Compound, Theory, Remark, Harmonic phonon specific heat at 100 K [kJ/(kg K)], Harmonic phonon specific heat at 150 K [kJ/(kg K)], Harmonic phonon specific heat at 200 K [kJ/(kg K)], Harmonic phonon specific heat at 250 K [kJ/(kg K)], Harmonic phonon specific heat at 300 K [kJ/(kg K)], Harmonic phonon specific heat at 400 K [kJ/(kg K)]
Co52Fe36B12 metallic glass, DFT (r2SCAN), a learned potential made the glass, 0.234, 0.325, 0.376, 0.406, 0.425, 0.447
a-Si36Se36As28, r2SCAN+rVV10, a learned potential made the glass, 0.225, 0.290, 0.330, 0.356, 0.372, 0.391